Calculated properties

SrB6 (Pm-3m, No. 221), Va_B^×, B-rich growth conditions; r2SCAN; formation energy: 4.99 eV
defect chalcopyrite ZnGa2Te4 (I-4), neutral Zn vacancy, Zn-rich; r²SCAN+rVV10; formation energy: 2.38 eV
Nb21S8 (I4/m, No. 87), Va_Nb^×, 2a site (0, 0, 0), Nb-rich conditions; r2SCAN; formation energy: 0.86 eV
Sc3Pd12Sn (P4/mmm, No. 123), Va_Pd^×, Wyckoff position 1d at (0.5, 0.5, 0.5), in the Pd-rich limit; r2SCAN; formation energy: 1.05 eV
In2TeS4 (I4/m, No. 87), Va_In^×, In-rich growth conditions; r²SCAN+rVV10; formation energy: 3.91 eV
NbWO5 (C2/c, No. 15), Va_Nb^×, Nb-rich growth conditions; r²SCAN+U (remark: Another defect let the crystal relax to a form that is 6 meV per atom lower, so the crystal is unstable at 0 K); formation energy: 5.35 eV
AgCrF7 (Pnma, No. 62), Va_Ag^×, Ag-rich growth conditions; r2SCAN; formation energy: 3.83 eV
purple plague (AuAl2), Va_Au^×, Au-rich growth conditions; r2SCAN; formation energy: 2.92 eV
FeAl3Si2 (Pbcn), neutral Si vacancy, Si-rich; r2SCAN (remark: ends as Al on Si's site beside a vacancy of Al); formation energy: 1.08 eV
KNbS4 (C2/c, No. 15), Va_K^×, K-rich growth conditions; r²SCAN+rVV10; formation energy: 3.90 eV
CuZn2InSe4 (I-42m, No. 121), Va_Se^×, Se-rich growth conditions; r2SCAN; formation energy: 2.91 eV
Gd7RuI12 (R-3, No. 148), Va_Gd^×, 3a site (0, 0, 0), Gd-rich conditions; r²SCAN+rVV10; formation energy: 0.35 eV
BeZnGe2As4 (I-4, No. 82), Va_Ge^×, Wyckoff position 2d at (0, 0.5, 0.75), in the Ge-rich limit; r2SCAN (remark: ends as As on Ge's site beside a vacancy of As); formation energy: 2.03 eV
Mn2Al3 (P4132, No. 213), Va_Mn^×, Mn-rich growth conditions; r2SCAN; formation energy: 0.91 eV
V2Se9 (C2/c, No. 15), Va_V^×, V-rich growth conditions; r²SCAN+rVV10; formation energy: 4.42 eV
wurtzite GaAs (P63mc, No. 186), Va_Ga^×, Ga-rich growth conditions; r2SCAN; formation energy: 3.42 eV
monoclinic Na2B12H12, Va_Na^×, Na-rich growth conditions; r2SCAN; formation energy: 4.98 eV
NdZn11 (I41/amd, No. 141), Va_Zn^×, under zinc-rich conditions, 8d position at fractional coordinates 0, 0, 0.5; r2SCAN; formation energy: 0.52 eV
AlRuO4 (P21/c, No. 14), Va_O^×, Wyckoff 4e, x = 0.15, y = 0.2, z = 0.35, oxygen-rich growth conditions; r2SCAN; formation energy: 2.52 eV
Sr3Cu2Cd2As4 (P-3m1, No. 164), Va_As^×, 2d site at (1/3, 2/3, 0.38), As-rich limit; r2SCAN; formation energy: 2.68 eV
ScTi2N2 (Immm, No. 71), Va_Ti^×, Ti-rich growth conditions; r2SCAN; formation energy: 3.50 eV
Sr2ScF7 (P21/c, No. 14), Va_F^×, Wyckoff 4e, x = 0.38, y = 0.57, z = 0.63, fluorine-rich growth conditions; r2SCAN; formation energy: 6.61 eV
In2SbAs (I-42d), neutral As vacancy, As-rich; r²SCAN+rVV10; formation energy: 2.67 eV
SrMnIrO6 (P312, No. 149), Va_Mn^×, Mn-rich growth conditions; r²SCAN+U; formation energy: 7.98 eV